[LAK] YbC6 (P63/mmc): DOS near EF (about ±0.4 eV) = 0.186 states/eV per atom
[GFN1-xTB (tight binding)] WMo2ReS8 (Imm2), (010) biaxial strain, ε∥ = +2.4%, ε⊥ = 0 (remark: doubtful: it relaxed to a cell whose proportions differ from the given one's by over 8%): DOS near EF (about ±0.4 eV) = 0.230 states/eV per atom, energy relative to the unstrained structure = 11.24 meV per atom, half-trace of the in-plane stress tensor (compression negative) = 4.210 GPa
[PW91] Ti3Cu2Ag (Pmmn): DOS near EF (about ±0.4 eV) = 0.622 states/eV per atom
[DFT (LDA)] Sn4SSe4Te3 (Pm): DOS near EF (about ±0.4 eV) = 0.419 states/eV per atom
[DFT (LDA)] PdCo11 (Pmm2), P = 10 GPa: DOS near EF (about ±0.4 eV) = 1.128 states/eV per atom, spin polarization near the Fermi level = -21.09 %, maximum local spin moment = 1.586 μB
[DFT-PBEsol] MgZn (P63/mmc): DOS near EF (about ±0.4 eV) = 0.320 states/eV per atom
[DFT-PBE] HfV2H4 (I41/a), (100) biaxial strain, ε∥ = +2%, ε⊥ = 0: DOS near EF (about ±0.4 eV) = 0.509 states/eV per atom, half-trace of the in-plane stress tensor (compression negative) = 6.947 GPa
[DFT-PBE] Mo3ReS8 (Pmm2): DOS near EF (about ±0.4 eV) = 0.241 states/eV per atom
[DFT-PBE] Si7C4Ge3 (R3m), -2.25% (0001) biaxial strain: DOS near EF (about ±0.4 eV) = 0.261 states/eV per atom, energy relative to the unstrained structure = 8.730 meV per atom, half-trace of the in-plane stress tensor (compression negative) = -4.476 GPa
[DFT-PBE] NbTi3Si8 (Pmm2), [100] axis strained uniaxially by +2% (remark: doubtful: the average over energy may be far from the value at the Fermi level itself, and can even change the other way): DOS near EF (about ±0.4 eV) = 0.343 states/eV per atom
[DFT-PBE] TiTaC2 (P2/m), [001] axis strained uniaxially by -0.75%: DOS near EF (about ±0.4 eV) = 0.292 states/eV per atom
[DFT-PBEsol] HfTiC2 (Cm): DOS near EF (about ±0.4 eV) = 0.154 states/eV per atom
[DFT-PBEsol] ZnNi2O4 (Fd-3m), no spin (remark: doubtful): DOS near EF (about ±0.4 eV) = 0.831 states/eV per atom
[DFT (LDA)] ZrVMnOs (F-43m): DOS near EF (about ±0.4 eV) = 0.527 states/eV per atom
[DFT (LDA)] ScCo6Ge6 (P6/mmm): DOS near EF (about ±0.4 eV) = 0.640 states/eV per atom
[DFT (LDA)] YIn7N8 (P4/mmm) (remark: doubtful): DOS near EF (about ±0.4 eV) = 0.033 states/eV per atom